Computed values

## wurtzite AlN (P63mc), calcium-lithium pair (Ca_Al–Li_Al), most stable configuration of each charge state
DD-r2SCAN results
remark: the pair may not be bound; not checked against measurements
relaxation volume (charge -3, Fermi level at the valence band top): 16.2 Å³
relaxation volume (charge -3, Fermi level at the conduction band bottom): -4.9 Å³
slope of the formation energy with tensile biaxial strain in the (001) plane (charge -3, Fermi level at the valence band top): -763 meV/%
slope of the formation energy with tensile strain under uniaxial stress along [100] (charge -3, Fermi level at the valence band top, minimum over orientations): -273 meV/%
slope of the formation energy with tensile strain under uniaxial stress along [100] (charge -3, Fermi level at the valence band top, maximum over orientations): -271 meV/%

## Rh (Fm-3m), substitutional Hf (Rh site) at the 1/2⟨110⟩ dislocation of edge character, slip vector 1/2⟨110⟩ on (111), line sense along ⟨112⟩, one defect per 9.3 Å of dislocation length
DFT-PBEsol results
remark: the same calculation in r2SCAN missed its lab check in other metals
binding energy to the dislocation (positive if they attract): 0.70 eV